Q: What does B3LYP-D4/C-PCM with 12 explicit outer waters give for aqueous [In(C4H4O5)(H2O)3]⁺ (octahedral, singlet, ligand bound by 1 alcohol OH and 2 carboxyl O, protonated at coordinated alcohol O; ligand, in any protonation state: L-malate)?
A: The mean bond length from In to the ligand's carboxyl O is 2.179 Å, the mean bond length from In to the ligand's alcohol OH is 2.234 Å, the mean bond length from In to water is 2.168 Å, the number of hydrogen bonds donated to the outer waters is 6 and the number of hydrogen bonds accepted from the outer waters is 3.

Q: What does B3LYP-D4/C-PCM with 12 explicit outer waters give for In(C₆H₁₂NO₄)(H₂O)₃²⁺ (aq) (capped octahedral, singlet, ligand bound by 2 alcohol OH, 1 amine N and 1 carboxyl O, protonated at coordinated alcohol O ×2; ligand, in any protonation state: bicinate)?
A: The mean bond length from In to the ligand's carboxyl O is 2.208 Å, the mean bond length from In to the ligand's alcohol OH is 2.291 Å, the mean bond length from In to the ligand's amine N is 2.406 Å, the mean bond length from In to water is 2.252 Å, the number of hydrogen bonds donated to the outer waters is 8 and the number of hydrogen bonds accepted from the outer waters is 3.

Task: estimate the B3LYP-D4/C-PCM with 12 explicit outer waters result for [In(C₃H₂O₄)(H₂O)₄]+ in aqueous media (octahedral, singlet, ligand bound by 2 carboxyl O; ligand, in any protonation state: malonate).
Answer: mean bond length from In to the ligand's carboxyl O 2.155 Å, mean bond length from In to water 2.203 Å, number of hydrogen bonds donated to the outer waters 8 and number of hydrogen bonds accepted from the outer waters 4